Calculated properties

- TaMoCo4Pt2 (Amm2), Ir substituting for Co (site 2 of 2), 1 in 16: DFT (PBEsol) electronic density of states near the Fermi level (within about 0.4 eV) 0.853 states/eV per atom, electron spin polarization in an energy window around E_F -7.82 %, total magnetization of the cell 5.057 Bohr magnetons, largest on-site spin moment 0.493 Bohr magnetons
- BaAu₂Ga₂ (I4/mmm, no. 139), neutral Hᵢ center, 25-atom cell: r2SCAN+SOC electronic density of states near the Fermi level (within about 0.4 eV) 0.456 states/eV per atom
- Ti₃CrAl₂C₂ (P3m1, no. 156): vdW-DF electronic density of states near the Fermi level (within about 0.4 eV) 0.490 states/eV per atom
- Fe₃Co₃Ni₄ (P3m1, no. 156), Cu_Ni center (next to 3 Fe and 9 Ni), 6.25% Cu: DFT (PBEsol) electronic density of states near the Fermi level (within about 0.4 eV) 1.139 states/eV per atom, electron spin polarization in an energy window around E_F -37.06 %, largest on-site spin moment 2.393 Bohr magnetons